Computed values

ZrO2 doped with 12.5% Ta (cation-site basis) in the polar orthorhombic Pca2_1 phase, with 3.12% cation vacancies (cation-site basis) as charge compensation, stress-free, one quasi-random Zr27Ta4O64 cell, uniform polarization reversal through the tetragonal structure
functional: r²SCAN+rVV10
remark: not checked against measurements
transition-state energy for polarization switching, relative to the initial polar state: 42.3 meV per formula unit
energy of the polarization-reversed state with respect to the starting state, for a fixed dopant arrangement: 8.4 meV per formula unit
half the switched polarization along c: 55.2 μC/cm2

amorphous InGaZnO_x (In/Ga/Zn molar ratio 2/1/1), In atom (bonded to 6 O; 3.46 Å from the defect) at interstitial H (charge -1; as a hydroxyl; nearest metals Zn at 2.4 Å, Ga at 2.9 Å, In at 2.9 Å, In at 2.9 Å and In at 3.0 Å)
functional: r2SCAN meta-GGA
remark: not checked against measurements; a learned potential made the glass; it may ionize in a larger cell; metals trap two of the electrons, and in HSE06 such forms are almost never as stable as charge +1; without the cell's charged background, about 0.2 eV higher per unit of positive charge; with the core hole its sign may differ
initial-state In 1s core-level binding energy shift relative to the In average in the defect-free film: -0.28 eV
initial-state In 1s core-level shift (CLS) from the same atom's binding energy in the pristine structure: -0.03 eV

Pca2₁ ZrO2 with 6.25% Ti on the cation sites, stress-free, one quasi-random Zr30Ti2O64 cell
functional: r²SCAN+rVV10
remark: not checked against measurements
cell parameter a: 5.264 Å
b: 5.040 Å
c-axis length: 5.068 Å

gaseous Co(SiH3)(CO)2, name: dicarbonyl(silyl)cobalt
functional: ωB97M-V//ωB97X-D3(BJ)
remark: a ground state's spin is unsure
multiplicity of the electronic ground state: 3

α-cristobalite SiO2(101) with 4.9 Q³ silanols/nm², Cl atom (in BClH2N; bonded to B) of the adsorbed product of the step O-BCl2* + NH3 → O-BCl(NH2)* + HCl (earlier: BCl3 binds at O-H and loses Cl as HCl), coverage 0.61 per nm²
functional: PBEsol ΔSCF on r²SCAN+rVV10 geometries
remark: not checked against measurements; the product may have lower forms
Cl 2p3/2 binding energy minus that of Cl bonded to B in gaseous BCl3: -1.08 eV

atomic S/Cu(111), clean surface, coverage 1.14 per nm²
functional: RPBE
shortest S(adsorbate)-Cu(surface) bond length: 2.24 Å

SiCl4 on the Si-terminated PtSi(011) surface (axes b < a < c)
functional: r²SCAN+rVV10//rev-vdW-DF2
remark: the same calculation in rev-vdW-DF2 missed its lab check
ΔE_ads (negative for stable adsorption): -0.44 eV
formation energy (gas-phase references: HCl, SiH4, H2): -3.76 eV

In2O3 with an amorphous structure, In atom (bonded to 6 O; 3.40 Å from the defect) at interstitial H (charge -1; as H on metal; nearest metals In at 1.8 Å, In at 2.0 Å, In at 3.1 Å, In at 3.4 Å and In at 3.4 Å)
functional: r2SCAN meta-GGA
remark: not checked against measurements; a learned potential made the glass; usually not the lowest form at this charge; includes a lasting rearrangement of the glass; without the cell's charged background, about 0.2 eV higher per unit of positive charge; with the core hole its sign may differ
initial-state In 1s core-level binding energy shift relative to the In average in the defect-free film: -0.24 eV
initial-state In 1s core-level shift (CLS) from the same atom's binding energy in the pristine structure: 0.04 eV

InGaZnO4 with an amorphous structure, O atom (bonded to 2 In and 1 Zn at 1.91 to 2.08 Å), defect-free, quenched sample 3
functional: LAK on r²SCAN geometries
remark: such values missed their lab check; a learned potential made the glass
electric quadrupole coupling constant C_Q of the O-17 nucleus: 5.49 MHz

Cu substituting for Ni at the (110) twin boundary in MnP-type NiSi, 1.47 solute atoms per nm²
functional: r2SCAN meta-GGA
min. Cu-Si interatomic distance, d_min: 2.35 Å
min. Cu-Ni interatomic distance, d_min: 2.59 Å
Cu solute Bader net charge: -0.13 e
normal expansion relative to the clean grain boundary: 0.03 Å

elementary step Mo(C6H6)2* → Mo(C6H6)* + C6H6* on Mo(110) in the presence of 1.7 preadsorbed C6H6 per nm², 1.75 nm² cell
functional: rev-vdW-DF2
remark: this method missed its lab check on clean surfaces' barriers; DFT didn't follow the whole path
transition-state level on the energy profile, with the gas-phase reactant as zero: -2.06 eV

β-gallium oxide in C2/m, migration of the manganese interstitial, path: the lowest for long-range travel along one line, charge +3
functional: DFT (PBEsol)
remark: a rival form or path lies close; the supercell may bias an open shell's anisotropy; not checked against measurements
dE_m/dε for in-plane biaxial strain, (001) plane (ε > 0 in tension): -11 meV/%
strain derivative of the migration barrier for uniaxial stress along [100] (tensile strain positive): 11 meV/%

amorphous InZnO_x (In/Zn = 1/3), H atom (of a hydroxyl; nearest O at 0.976 and 2.03 Å; its O has Zn at 2.09 Å (which has 4 O), Zn at 2.13 Å (5 O), In at 2.19 Å (6 O)) at interstitial H (charge -1; as a hydroxyl; nearest metals Zn at 2.3 Å, Zn at 2.5 Å, Zn at 2.6 Å, In at 2.7 Å and Zn at 3.0 Å)
functional: HSE06 on r²SCAN geometries
remark: such values missed their lab check, which had only other elements; a learned potential made the glass; it may ionize in a larger cell; metals trap two of the electrons, and in HSE06 such forms are almost never as stable as charge +1
C_Q (e²qQ/h) of ²H: 0.270 MHz
ηQ: 0.04

hydroxylated (0001) surface of α-Al2O3 with a bridging OH density of 15.3 nm⁻², O atom (in C2H6AlO3; bonded to C and O; accepting an H bond from O) of the adsorbed product of the step O-AlMe2* + O3 → O-AlMe(CH2-OOOH)* (earlier: AlMe3 monomer binds at O-H and loses Me as CH4), coverage 0.73 per nm²
functional: HSE06 ΔSCF on r²SCAN+rVV10 geometries
remark: its lab check passed, but had no case like this; the product may have lower forms; less sure, as electrons probably drifted into a level that the hole pulls down
O 1s BE (vs. E_vac of the adsorbate-free surface, one-point calibration to experiment): 537.65 eV
oxygen 1s core-electron binding energy shift (ΔCEBE) from the same level in the substrate: 3.49 eV

amorphous InGaZnO_x (In/Ga/Zn molar ratio 3/1/2), O atom (bonded to 2 In and 2 Zn; 2.46 Å from the defect) (the lower in coupling of 2 such) at interstitial H (charge -1; as H on metal; nearest metals In at 1.8 Å, Zn at 1.8 Å, In at 2.8 Å, Zn at 2.8 Å and Zn at 3.0 Å)
functional: LAK on r²SCAN geometries
remark: such values missed their lab check; a learned potential made the glass; usually not the lowest form at this charge; includes a lasting rearrangement of the glass
electric quadrupole coupling constant C_Q of the O-17 nucleus: -1.80 MHz

thiophene adsorbed on Si0.5Ge0.5(100)-(2×1), with one H on each dimer atom, coverage 0.82 per nm², intact
functional: HSE06-D3//r²SCAN+rVV10
remark: not checked against measurements; one random arrangement of the alloy
binding energy to the surface (negative if bound): -0.44 eV

amorphous TiO2 with 4.1 OH per nm², MoO2Cl2 adsorbed on a full inhibitor layer of (dimethylamino)trimethylsilane (bound by SiMe3(NMe2) + H* → SiC3H9* + C2H7N; 3.4 per nm²), less one molecule per cell,, 1.46 nm² cell
functional: optB88-vdW//r²SCAN+rVV10
remark: not checked against measurements; one patch of a glass that a learned potential made
non-dissociative adsorption energy (negative if bound): -0.84 eV

H adatom on clean β-Si3N4(10-10), coverage 0.76 per nm²
functional: r²SCAN+rVV10
total Bader charge summed over the adsorbate atoms, net of nuclear charge: -0.70 e
change in vacuum level on adsorption: -0.32 eV
adsorbate magnetic moment, Hirshfeld spin analysis, magnitude: 0.00 Bohr magnetons

SiClOC(CH3)(CHC(CH3)(O))_ads → acac_ads + SiCl_ads on IrSi(011) (Si termination, b < a < c), acac: acetylacetonate
functional: harmonic transition-state theory on RPBE//rev-vdW-DF2
log10 k_fwd (s⁻¹) at 200 °C: 4.4
log10 k_fwd (s⁻¹) at 300 °C: 6.1
log10 k_fwd (s⁻¹) at 400 °C: 7.4
log10 of the backward rate constant in site⁻¹ s⁻¹ at 300 °C and unit coverages: 12.7

an isolated pair of neutral Se and Ru atoms, lowest electronic state found, relative to the separate atoms
functional: scalar-relativistic r²SCAN
remark: not checked against measurements
interaction energy ΔE_int at 0.3 Å: 9309.0 eV
interaction energy ΔE_int at 0.35 Å: 6205.5 eV
interaction energy ΔE_int at 0.4 Å: 4338.8 eV
interaction energy ΔE_int at 0.45 Å: 3143.8 eV
interaction energy ΔE_int at 0.5 Å: 2243.4 eV
interaction energy ΔE_int at 0.6 Å: 1197.9 eV

scission of chemisorbed Ir(CH2CHCH2) into adsorbed Ir and adsorbed CH2CHCH2 on Al/Ir-terminated IrAl(110)
functional: harmonic transition-state theory on optB88-vdW//rev-vdW-DF2
remark: the same calculation in rev-vdW-DF2 missed its lab check on barriers; DFT didn't follow the whole path
log10 k_fwd (s⁻¹) at 200 °C: -2.7
log10 k_fwd (s⁻¹) at 300 °C: 0.0
log10 k_fwd (s⁻¹) at 400 °C: 1.9
log10 of the backward rate constant in site⁻¹ s⁻¹ at 300 °C and unit coverages: 5.5

amorphous In-Ga-Zn oxide (In:Ga:Zn = 4:2:3), O atom (bonded to 1 In and 2 Zn; 3.65 Å from the defect) at an O vacancy holding one H (charge -1; as H on metal; the missing O was bonded to 3 In and 1 Zn; nearest metals In at 2.2 Å, In at 2.2 Å, Zn at 2.3 Å, In at 2.3 Å and Ga at 3.2 Å)
functional: r2SCAN meta-GGA
remark: not checked against measurements; a learned potential made the glass; it may ionize in a larger cell; metals trap two of the electrons, and in HSE06 such forms are almost never as stable as charge +1; without the cell's charged background, about 0.2 eV higher per unit of positive charge; with the core hole its sign may differ
initial-state O 1s core-level binding energy shift relative to the O average in the defect-free film: -0.46 eV
initial-state O 1s core-level shift (CLS) from the same atom's binding energy in the pristine structure: 0.12 eV

dissociative electron attachment to gas-phase PF5 yielding F⁻ and PF4
functional: PBE0-D3(BJ)//ωB97X-D3(BJ)
remark: not checked against measurements
0 K thermochemical threshold energy: 2.14 eV

hexagonal La2O3 in P-3m1, Se on O's site, on the 1a site with 6 La + 6 O neighbours at a mean 2.94 Å
functional: r2SCAN meta-GGA
remark: may be far off, from a poor partition
Bader charge of the Se atom in charge state 0: -1.23 e
Bader charge of the Se atom in charge state -1: -1.24 e

free-standing single layer of 1T-HfS2 with one adsorbed indium atom
functional: rev-vdW-DF2
remark: a shallow level, mostly set by the cell's size; depends on the cell's size; such values missed their lab check
(0/+) donor level above the valence band: 0.99 eV
(0/+) donor level below the conduction band: 0.23 eV
vacuum-aligned ε(+1/0): -5.52 eV

initially clean Ni(100) after adsorption of 25.0 H atoms per nm², 0.96 nm² cell
functional: r²SCAN+rVV10
remark: a rebuilt layer, which a real surface needn't reach; its electronic state is in doubt
total number of ruptured back bonds in the cell: 8

aqueous cleavage of the Si-O bond of Si(CH2NH2)(OH)2-OSiH3 (a cluster model of a low-k film or a silane's monolayer) by OH⁻, 3 further explicit waters, etchant at 1 mol/L, associative path
functional: LC-ωPBE-D3(BJ)/SMD//B3LYP-D4
remark: this method missed its lab check; the change with temperature is unreliable
log10 of the per-bond transition state theory rate in s⁻¹ at 80 °C in 1 M etchant: 3.2

Si-Ge bond breaking by F⁻(aq) in SiGe modeled as a SiH2(OH)-GeH3 cluster, 3 further explicit waters, etchant at 1 mol/L, associative path
functional: r²SCAN-D4/SMD//B3LYP-D4
remark: this method missed its lab check
reactant-complex free energy at 25 °C, referenced to the free reactants: 16.2 kJ mol⁻¹
ΔG of the first intermediate (adduct) vs. separated reactants at 25 °C: 29.7 kJ mol⁻¹
G(TS2) − G(separated reactants) for the Si–Ge bond-breaking step at 25 °C: 30.6 kJ mol⁻¹
free energy of intermediate 2, with the bond cleaved and a new group on the centre, relative to the isolated reactants at 25 °C: 18.5 kJ mol⁻¹
relative Gibbs energy of the third transition state (hydrogen transfer, 25 °C, separated reactants = 0): 12.3 kJ mol⁻¹
relative Gibbs energy of the post-reaction complex (25 °C, separated reactants as zero): -53.8 kJ mol⁻¹

4H-silicon carbide in P63mc, ruthenium interstitial defect (Ru_i), in its lowest form at each charge
functional: HSE06 hybrid DFT
remark: not checked against measurements
defect relaxation volume in charge state +2 at EF = E_VBM: 10.9 Å³
defect relaxation volume in charge state +2 at EF = E_CBM: 11.6 Å³
dE_f/dε_∥ ((001) biaxial strain, tension positive, charge state +2, EF = E_VBM): -408 meV/%
strain derivative of the defect formation energy under uniaxial tension along [100], charge state +2, Fermi level at the VBM: -161 meV/%

W substituting for one Zr atom at a depth of 1.1 Å in Si-terminated ZrSi2(021), axes c < a < b
functional: RPBE on rescaled rev-vdW-DF2 geometries
remark: the same calculation in rev-vdW-DF2 missed its lab check on pure metals
substitutional formation energy E_form (W supplied by solid tungsten, Zr removed to solid zirconium): 1.67 eV
E_seg (vs. equivalent site 4.6 Å deep, negative when this site is preferred): -0.61 eV

isolated neutral Ca–Mo diatomic system, lowest electronic state found
functional: scalar-relativistic r²SCAN
relative energy E_rel of the second-lowest vs. the lowest electronic configuration found at 0.3 Å: 0.58 eV
relative energy E_rel of the second-lowest vs. the lowest electronic configuration found at 0.35 Å: 0.67 eV
relative energy E_rel of the second-lowest vs. the lowest electronic configuration found at 0.4 Å: 0.63 eV
relative energy E_rel of the second-lowest vs. the lowest electronic configuration found at 0.45 Å: 0.14 eV
relative energy E_rel of the second-lowest vs. the lowest electronic configuration found at 1 Å: 0.29 eV
relative energy E_rel of the second-lowest vs. the lowest electronic configuration found at 1.1 Å: 0.44 eV

W-substituted ScSi(010) (Sc-terminated, one Sc → W, site depth 2.6 Å), axes c < a < b
functional: rev-vdW-DF2
remark: run without spin, though it may be magnetic
z(W) − z(top atoms of clean surface): -2.54 Å
shift of W from its lattice site: 0.09 Å
distance between W and the closest Si atom: 2.67 Å
distance between W and the closest Sc atom: 3.07 Å
partial charge on W from Bader analysis: 0.09 e
maximum displacement of the host atoms: 0.14 Å